We ran ωB97X-D3(BJ) on gaseous Hf(SiH3)Cl3⁺ (doublet, cation of: trichloro(silyl)hafnium) and found that its Hirshfeld charge on the Hf atom is 0.77 e, its Hirshfeld charge on the silyl ligand is 0.44 e, its Hirshfeld charge on each Cl atom is -0.07 e, its Hirshfeld spin population on the Hf atom is 0.39, its Hirshfeld spin population on the silyl ligand is 0.60 and its Hirshfeld spin population on each Cl atom is 0.01.

When gaseous HfCp2(OH) (name: bis(cyclopentadienyl)(hydroxo)hafnium) is calculated with ωB97X-D3(BJ), the Hirshfeld charge on the Hf atom is 0.43 e, the least positive Hirshfeld charge on one cyclopentadienyl ligand is -0.09 e, the most positive Hirshfeld charge on one cyclopentadienyl ligand is -0.08 e, the Hirshfeld charge on the hydroxo ligand is -0.26 e, the Hirshfeld spin population on the Hf atom is 0.73 and the lowest Hirshfeld spin population on one cyclopentadienyl ligand is 0.12.

We ran ωB97X-D3(BJ) on gaseous HfF4(CO) (name: carbonyltetrafluorohafnium) and found that its Hirshfeld charge on the Hf atom is 0.93 e, its least positive Hirshfeld charge on one F atom is -0.28 e, its most positive Hirshfeld charge on one F atom is -0.27 e and its Hirshfeld charge on the carbonyl ligand is 0.17 e.

We ran ωB97X-D3(BJ) on gaseous HfMe(OMe) (name: methoxo(methyl)hafnium) and found that its Hirshfeld charge on the Hf atom is 0.43 e, its Hirshfeld charge on the methyl ligand is -0.24 e and its Hirshfeld charge on the methoxo ligand is -0.19 e.

When gaseous HfH(iPr)3⁺ (doublet, rearranged, cation of: hydridotriisopropylhafnium) is calculated with ωB97X-D3(BJ), the Hirshfeld charge on the Hf atom is 0.56 e and the Hirshfeld spin population on the Hf atom is 0.16.

We ran ωB97X-D3(BJ) on gaseous HfCl3(NHtBu)⁻ (doublet, anion of: (tert-butylamido)trichlorohafnium) and found that its Hirshfeld charge on the Hf atom is 0.38 e, its least positive Hirshfeld charge on one Cl atom is -0.36 e, its most positive Hirshfeld charge on one Cl atom is -0.34 e, its Hirshfeld charge on the tert-butylamido ligand is -0.32 e, its Hirshfeld spin population on the Hf atom is 0.82 and its Hirshfeld spin population on each Cl atom is 0.04.

When gaseous HfH2F (name: fluorodihydridohafnium) is calculated with ωB97X-D3(BJ) (remark: a structure keeps a stray imaginary mode), the Hirshfeld charge on the Hf atom is 0.68 e, the Hirshfeld charge on each H atom is -0.20 e, the Hirshfeld charge on the F atom is -0.28 e, the Hirshfeld spin population on the Hf atom is 0.97, the Hirshfeld spin population on each H atom is 0.01 and the Hirshfeld spin population on the F atom is 0.01.

We ran ωB97X-D3(BJ) on gaseous HfCl(OMe)2 (name: chlorodimethoxohafnium) and found that its Hirshfeld charge on the Hf atom is 0.65 e, its Hirshfeld charge on the Cl atom is -0.26 e, its Hirshfeld charge on each methoxo ligand is -0.20 e, its Hirshfeld spin population on the Hf atom is 0.94, its Hirshfeld spin population on the Cl atom is 0.02 and its Hirshfeld spin population on each methoxo ligand is 0.02.

When gaseous HfCp2Cl2 (name: dichlorobis(cyclopentadienyl)hafnium) is calculated with ωB97X-D3(BJ), the Hirshfeld charge on the Hf atom is 0.51 e, the Hirshfeld charge on each cyclopentadienyl ligand is 0.01 e and the Hirshfeld charge on each Cl atom is -0.27 e.

When gaseous Hf(NMe2)(OH)3 (name: (dimethylamido)trihydroxohafnium) is calculated with ωB97X-D3(BJ), the Hirshfeld charge on the Hf atom is 0.83 e, the Hirshfeld charge on the dimethylamido ligand is -0.16 e and the Hirshfeld charge on each hydroxo ligand is -0.22 e.

When gaseous Hf(MeCp)2(OMe) (name: methoxobis(methylcyclopentadienyl)hafnium) is calculated with ωB97X-D3(BJ), the Hirshfeld charge on the Hf atom is 0.43 e, the least positive Hirshfeld charge on one methylcyclopentadienyl ligand is -0.10 e, the most positive Hirshfeld charge on one methylcyclopentadienyl ligand is -0.08 e, the Hirshfeld charge on the methoxo ligand is -0.25 e, the Hirshfeld spin population on the Hf atom is 0.72 and the lowest Hirshfeld spin population on one methylcyclopentadienyl ligand is 0.13.

We ran ωB97X-D3(BJ) on gaseous HfF3⁻ (singlet, anion of: hafnium trifluoride) and found that its Hirshfeld charge on the Hf atom is 0.04 e and its Hirshfeld charge on each F atom is -0.35 e.

When gaseous HfCl2(NEtMe)⁺ (singlet, rearranged, cation of: dichloro(ethylmethylamido)hafnium) is calculated with ωB97X-D3(BJ), the Hirshfeld charge on the Hf atom is 0.86 e and the Hirshfeld charge on each Cl atom is -0.11 e.

When gaseous HfCl3(OAc)⁺ (doublet, cation of: (acetato)trichlorohafnium) is calculated with ωB97X-D3(BJ), the Hirshfeld charge on the Hf atom is 0.85 e, the least positive Hirshfeld charge on one Cl atom is -0.07 e, the most positive Hirshfeld charge on one Cl atom is 0.08 e, the Hirshfeld charge on the acetato ligand is 0.05 e, the Hirshfeld spin population on the Hf atom is 0.00 and the lowest Hirshfeld spin population on one Cl atom is 0.00.

We ran ωB97X-D3(BJ) on gaseous HfCl2(NH3)⁺ (doublet, cation of: amminedichlorohafnium) and found that its Hirshfeld charge on the Hf atom is 0.77 e, its Hirshfeld charge on each Cl atom is -0.10 e, its Hirshfeld charge on the ammine ligand is 0.42 e, its Hirshfeld spin population on the Hf atom is 0.95, its Hirshfeld spin population on each Cl atom is 0.01 and its Hirshfeld spin population on the ammine ligand is 0.03.

We ran ωB97X-D3(BJ) on gaseous HfCpF2⁺ (singlet, cation of: (cyclopentadienyl)difluorohafnium) and found that its Hirshfeld charge on the Hf atom is 1.12 e, its Hirshfeld charge on the cyclopentadienyl ligand is 0.33 e and its Hirshfeld charge on each F atom is -0.23 e.

We ran ωB97X-D3(BJ) on gaseous Hf(OtBu)4⁺ (doublet, cation of: tetrakis(tert-butoxo)hafnium) and found that its Hirshfeld charge on the Hf atom is 0.86 e, its least positive Hirshfeld charge on one tert-butoxo ligand is -0.10 e, its most positive Hirshfeld charge on one tert-butoxo ligand is 0.43 e, its Hirshfeld spin population on the Hf atom is 0.01, its lowest Hirshfeld spin population on one tert-butoxo ligand is 0.00 and its highest Hirshfeld spin population on one tert-butoxo ligand is 0.96.

We ran ωB97X-D3(BJ) on gaseous Hf(NMe2)3(OiPr)⁻ (doublet, anion of: tris(dimethylamido)(isopropoxo)hafnium) (remark: the ion is at best metastable) and found that its Hirshfeld charge on the Hf atom is 0.49 e, its least positive Hirshfeld charge on one dimethylamido ligand is -0.42 e, its most positive Hirshfeld charge on one dimethylamido ligand is -0.34 e, its Hirshfeld charge on the isopropoxo ligand is -0.39 e, its Hirshfeld spin population on the Hf atom is 0.69 and its lowest Hirshfeld spin population on one dimethylamido ligand is 0.03.

When gaseous HfEtCl2 (name: dichloro(ethyl)hafnium) is calculated with ωB97X-D3(BJ), the Hirshfeld charge on the Hf atom is 0.61 e, the Hirshfeld charge on the ethyl ligand is -0.17 e, the Hirshfeld charge on each Cl atom is -0.22 e, the Hirshfeld spin population on the Hf atom is 0.93, the Hirshfeld spin population on the ethyl ligand is 0.04 and the Hirshfeld spin population on each Cl atom is 0.02.

When gaseous Hf(OH)2⁺ (doublet, cation of: dihydroxohafnium) is calculated with ωB97X-D3(BJ), the Hirshfeld charge on the Hf atom is 1.16 e, the Hirshfeld charge on each hydroxo ligand is -0.08 e, the Hirshfeld spin population on the Hf atom is 0.97 and the Hirshfeld spin population on each hydroxo ligand is 0.01.

When gaseous HfBr2 (name: hafnium dibromide) is calculated with ωB97X-D3(BJ), the Hirshfeld charge on the Hf atom is 0.39 e and the Hirshfeld charge on each Br atom is -0.20 e.

We ran ωB97X-D3(BJ) on gaseous HfI(NMe2)⁻ (doublet, anion of: (dimethylamido)iodohafnium) and found that its Hirshfeld charge on the Hf atom is -0.17 e, its Hirshfeld charge on the I atom is -0.43 e, its Hirshfeld charge on the dimethylamido ligand is -0.40 e, its Hirshfeld spin population on the Hf atom is 0.97, its Hirshfeld spin population on the I atom is 0.01 and its Hirshfeld spin population on the dimethylamido ligand is 0.02.

When gaseous HfF4⁺ (doublet, cation of: hafnium tetrafluoride) is calculated with ωB97X-D3(BJ), the Hirshfeld charge on the Hf atom is 1.38 e, the least positive Hirshfeld charge on one F atom is -0.19 e, the most positive Hirshfeld charge on one F atom is -0.01 e, the Hirshfeld spin population on the Hf atom is -0.02, the lowest Hirshfeld spin population on one F atom is 0.00 and the highest Hirshfeld spin population on one F atom is 0.51.

We ran ωB97X-D3(BJ) on gaseous HfH(NMe2)2⁻ (singlet, anion of: bis(dimethylamido)hydridohafnium) and found that its Hirshfeld charge on the Hf atom is 0.02 e, its Hirshfeld charge on the lone H on the central Hf is -0.26 e, its least positive Hirshfeld charge on one dimethylamido ligand is -0.41 e and its most positive Hirshfeld charge on one dimethylamido ligand is -0.35 e.